When a Si atom (in CH3Cl2Si; bonded to C and 2 Cl, and to O of the surface) of reacted SiMeCl3 (split into CH3Cl2Si (on Hf and O) and Cl (on Hf)) on hydroxylated monoclinic HfO2(-111), with 2.3 terminal OH and 2.3 bridging OH per nm² (coverage 0.76 per nm²) is calculated with HSE06 ΔSCF on r2SCAN+rVV10 geometries (remark: its lab check passed, but had no case like this; other products may be lower), the Si 2p3/2 BE (vs. E_vac of the adsorbate-free surface, one-point calibration to experiment) is 107.60 eV.

When the reaction Si-C + HCl → Si-Cl + H-C of one molecule with one Si-C bond in Si₄₂C₁₀O₆₄ model of amorphous silicon oxycarbide containing 9 at.% carbon and no hydrogen (at one 1.89 Å bond picked as typical, with the attacked Si bonded to 2 O and 2 C, and the leaving C to 4 Si at angles of 84°, 103° and 112° to the bond) is calculated with r2SCAN+rVV10 (remark: this method missed its lab check on reaction energies; the glass is a bond-switching model; other bonds change too), the ΔrG at 25 °C and gas partial pressures of 1 bar each is 2.55 eV, the ΔrG at 400 °C and gas partial pressures of 1 bar each is 3.20 eV and the ΔrG at 900 °C and gas partial pressures of 1 bar each is 4.04 eV.

When an O atom (bonded to 3 In; 3.45 Å from the defect) at interstitial H (charge -1; as a hydroxyl; nearest metals Ga at 2.3 Å, Ga at 2.4 Å, In at 2.8 Å, In at 3.0 Å and In at 3.1 Å) in amorphous In-Ga mixed oxide with a molar In-to-Ga ratio of 3:1 is calculated with r2SCAN (remark: such values missed their lab check; a learned potential made the glass; it may ionize in a larger cell; metals trap two of the electrons, and in HSE06 such forms are almost never as stable as charge +1), the C_Q(¹⁷O) is 5.05 MHz and the quadrupole asymmetry parameter η is 0.34.

We ran HSE06 on an N vacancy near the interface of SiO2 on Si3N4 (model 2) (0.4 Å into the amorphous SiO2 from interface 2, at a site bonded to 3 Si) (remark: one site in one model; a metastable level; includes a wider rearrangement of the stack; the defect moves or rebonds away from this site; this method missed its lab check) and found that its defect level (+1/0) above EV of a-Si₃N₄ is 2.90 eV, its E_CBM(a-Si₃N₄) − ε(+1/0) is 1.55 eV, its defect level (+1/0) above EV of a-SiO₂ is 5.52 eV and its E_CBM(a-SiO₂) − ε(+1/0) is 1.95 eV.

When the gas-phase dissociation TaCl3(OiPr)2⁻ → TaCl2(OiPr)2⁻ + Cl is calculated with ωB97M-V//ωB97X-D3(BJ) (remark: not checked against measurements), the energy of dissociation at 0 K is 4.49 eV.

We ran optB88-vdW//rev-vdW-DF2 on MoO2(acac)2 adsorbed on Mo(110) precovered with 9.1 NH per nm² (1.75 nm² cell, acac: acetylacetonate) (remark: the same calculation in rev-vdW-DF2 missed its lab check on clean surfaces; the layer rearranges into a higher form than its reference, and a lower one may exist; an adsorbed state may be short-lived; the layer has a lower arrangement that the search missed) and found that its E_ads − E_ads(clean surface), positive if weaker is 1.19 eV.

When adsorbed CH₃CHCH₂ → adsorbed CH₃CHCH + adsorbed H on θ-CuAl₂(101) with Al/Cu termination is calculated with r2SCAN+rVV10//rev-vdW-DF2 (remark: not checked against measurements), the surface reaction energy ΔE, each adsorbate in its own cell is -0.48 eV.

When a surface In atom (bonded to 5 O; 1.5 Å below the adsorbate-free surface's top heavy atom) beside the adsorbed product of the step O-H* + Si2Cl6 → O-Si(SiCl3)Cl2* + HCl (SiCl3 = trichlorosilyl) on bixbyite (Ia-3) In₂O₃ with a hydroxylated (111) face carrying bridging OH at an areal density of 3.4 nm⁻² (coverage 0.56 per nm²) is calculated with r2SCAN+rVV10 (remark: the product may have lower forms), the min. In-O bond distance is 2.09 Å and the longest In–O bond length is 2.27 Å.

We ran LAK with a full core hole on r2SCAN geometries on an O atom (neighbours In at 2.08 Å (which has 5 O), In at 2.10 Å (4 O), In at 2.27 Å (4 O), In at 2.30 Å (5 O); 2.69 Å from the defect) at an O vacancy (charge 0; the missing O was bonded to 3 In and 1 Zn; nearest metals Zn at 1.5 Å, In at 2.1 Å, In at 2.1 Å, In at 2.6 Å and In at 3.5 Å) in amorphous InGaZnO_x (In/Ga/Zn molar ratio 2/1/1) (1 eV broadening, energy scale calibrated to ZnO's measured peak) (remark: such values missed their lab check; a learned potential made the glass; it may ionize in a larger cell) and found that its E_peak (O K-edge XAS, peak 5 of 5) is 545.7 eV.

We ran r2SCAN+rVV10 on an O vacancy near the nitrided SiO₂/4H-SiC interface (polar faces) (5.6 Å into the amorphous SiO2 from interface 1, the Si face, (0001), of 4H-SiC against nitrided SiO2, total charge 0, reaction: Si-Si + HF → Si-F + H-Si) (remark: one path at one site in one model; may include a change elsewhere in the stack; more than one step, with one saddle converged; not checked against measurements) and found that its energy of the transition state with respect to the neutral site plus free HF is 0.91 eV.

We ran PBEsol on HSE06 geometries on the complex formed by a B-for-Ga substitution and a Ca-for-Ga substitution (B_Ga–Ca_Ga) in GaN (gallium nitride) (charge 0, spin 1/2, about Cs symmetry, nucleus: Ga with 4 N at 1.92 to 2.02 Å, 5.25 Å from the atom with the most spin, mean of 2 alike) and found that its e²qQ/h for ⁶⁹Ga is 17.1 MHz and its spin density integrated over the atom's Voronoi cell is 0.000 electrons.

We ran HSE06 on a vanadium-for-Al substitution in α-alumina (#167) (charge -1, spin 3/2, about C3 symmetry, nucleus: Al with 6 O at 1.80 to 2.00 Å, 3.23 Å from the atom with the most spin, mean of 3 alike) (remark: the isotropic part lacks core polarization) and found that its ²⁷Al isotropic hyperfine coupling constant is 3.61 MHz and its ²⁷Al anisotropic hyperfine constant b (A∥ = a + 2b) is 0.61 MHz.